Simulation summary

intermetallic Mg₂Zn₃Al₂(100) surface (C2/m), 9.1 Å thick by PBEsol+D3(BJ) => vacuum work function 3.9 eV
intermetallic MgYAuCu, slab cut parallel to the (110) plane, ≈7-Å-thick layer by HSE06 => vacuum work function 3.2 eV
tantalum niobium tungsten silicide (TaNbWSi₆) (Fmm2), (110) facet, 8.0 Å thick by mBEEF => vacuum work function 4.9 eV
Ba2In2Bi2P (C2/m), (010) surface, 4.3 Å film by HISS => vacuum work function 3.5 eV
intermetallic Sc₅SnBi₄(001) surface (I4/m), 8.9 Å thick by GGA-PBEsol => vacuum work function 4.5 eV
Au₃SbBi₂, slab cut parallel to the (100) plane, thickness ≈ 14 Å, indexed as {11-20} in the underlying hexagonal cell, Pb substituted for the outermost Bi by v2-sregTM => vacuum work function 4.0 eV
intermetallic In₅Sn₂Bi₄(100) surface (P2/m), 8.3 Å thick by GGA-PBEsol => vacuum work function 3.9 eV
intermetallic SrAu₂Ga₂Sn, slab cut parallel to the (112̄0) plane, about 9 Å thick, with silver in place of the outermost gold by HSE06 => vacuum work function 3.8 eV
intermetallic Co₂Cu₂Al(001) surface (I4/mmm), 14.2 Å thick by HISS (remark: doubtful) => vacuum work function 4.5 eV
RhNi3, (100) film, about 8 Å thick ({0001} on the underlying hexagonal axes) by HSE06 => vacuum work function 4.4 eV
intermetallic ZrCuAl(112̄0) surface (P6̄m2), 6.3 Å thick by HSE06 => vacuum work function 4.2 eV
manganese cobalt silicide (Mn₂Co₃Si) (Cmmm), (010) facet, 17.9 Å thick by GGA-PBEsol => vacuum work function 4.8 eV